Task: estimate the r²SCAN result for SrB2O4 (space group P21/c).
Answer: square root of the a-axis mean-square displacement of Sr at 298 K 0.074 angstrom, root mean square displacement (RMSD) of Sr along the crystallographic b axis at 298 K 0.081 angstrom, rms displacement of Sr along c at 298 K 0.076 angstrom, square root of the a-axis mean-square displacement of B at 298 K 0.070 angstrom, root mean square displacement (RMSD) of B along the crystallographic b axis at 298 K 0.063 angstrom and rms displacement of B along c at 298 K 0.063 angstrom

Q: What does r²SCAN give for Ba3Bi2(PO4)4 (space group C2/c)?
A: The square root of the a-axis mean-square displacement of Ba at 298 K is 0.099 angstrom, the root mean square displacement (RMSD) of Ba along the crystallographic b axis at 298 K is 0.091 angstrom, the rms displacement of Ba along c at 298 K is 0.100 angstrom, the square root of the a-axis mean-square displacement of Bi at 298 K is 0.088 angstrom, the root mean square displacement (RMSD) of Bi along the crystallographic b axis at 298 K is 0.098 angstrom and the rms displacement of Bi along c at 298 K is 0.106 angstrom.

Q: What does r²SCAN+U give for Na$_4$CoTeO$_6$ (space group P2/c, monoclinic)?
A: The square root of the a-axis mean-square displacement of Na at 298 K is 0.112 angstrom, the root mean square displacement (RMSD) of Na along the crystallographic b axis at 298 K is 0.103 angstrom, the rms displacement of Na along c at 298 K is 0.116 angstrom, the square root of the a-axis mean-square displacement of Co at 298 K is 0.079 angstrom, the root mean square displacement (RMSD) of Co along the crystallographic b axis at 298 K is 0.070 angstrom and the rms displacement of Co along c at 298 K is 0.074 angstrom.

Task: estimate the r²SCAN result for 4M-YSeF.
Answer: square root of the a-axis mean-square displacement of Y at 298 K 0.097 angstrom, root mean square displacement (RMSD) of Y along the crystallographic b axis at 298 K 0.084 angstrom, rms displacement of Y along c at 298 K 0.094 angstrom, square root of the a-axis mean-square displacement of Se at 298 K 0.089 angstrom, root mean square displacement (RMSD) of Se along the crystallographic b axis at 298 K 0.101 angstrom and rms displacement of Se along c at 298 K 0.100 angstrom